First-principles data

With HSE06 on r²SCAN geometries, we obtain for germanium (space group Fd-3m) substitutionally doped with lead to 6.8×10²⁰ atoms/cm³ (1.56 atomic percent) (neutral dopants in a periodic supercell, undoped r2SCAN lattice parameters, without SOC, CBM taken at L) (remark: not checked against measurements; the band edge that is followed isn't the host's outermost in this method) a calculated undoped band-gap energy E$_{g0}$ of 0.734 eV.

Calculations on a C atom (in C11H25HfN3; bonded to 3 H and N; 3.5 Å above the adsorbate-free surface's top heavy atom) of reacted HfCp(NMe2)3 (turned into C11H25HfN3 (with H2 from the slab, on O)) on α-quartz SiO$_2$(0001) surface at a geminal hydroxyl coverage of 9.7 nm⁻² (surface coverage 0.70 nm⁻²) with r²SCAN on r²SCAN+rVV10 geometries (remark: other products may be lower) yield a C Bader charge (ground state) of 0.29 e, a Bader charge on core-ionised C, counting the hole's positive charge of -0.78 e and a number of electrons gained by the adsorbate on core-hole formation from Bader analysis, which overestimates the charge transfer of 0.09.

With rev-vdW-DF2 with HSE06 band edges, we obtain for a hafnium atom occupying a germanium lattice site in triclinic Ge$_4$Se$_3$S [P$\bar{1}$] (ordered alloy, Wyckoff site 2i with 1 S and 2 Se neighbors at an average distance of 2.53 Å, chemical potentials of the pure elements) (remark: a lower state may be missing; not checked against measurements) a ΔH$_f$ (E$_F$ = E$_{VBM}$ + E$_g$/2) of -0.84 eV and an equilibrium charge state for a mid-gap Fermi level of 2 e.

Calculations on orthorhombic hafnium nickel silicide (HfNiSi) [Pnma] (r2SCAN-relaxed structure, b < a < c) with HSE06 + Boltzmann transport with a constant relaxation time (remark: the same calculation in r2SCAN missed its lab check on Hall coefficients for a constant mean free path; its Fermi surface is small, so slight doping could change this greatly; a component's sign depends on the scattering that is assumed) yield an ordinary Hall effect (OHE) coefficient in a weak a-axis magnetic field at 295 K (negative for electrons) of -257 ×10⁻¹⁰ m³/C, a weak-field ordinary Hall coefficient at 295 K with the magnetic field along the b axis of 52.8 ×10⁻¹⁰ m³/C, a weak-field ordinary Hall constant at 295 K for a c-axis field (positive if hole-like) of 103 ×10⁻¹⁰ m³/C and an orientationally averaged weak-field ordinary Hall coefficient at 295 K of -33.4 ×10⁻¹⁰ m³/C.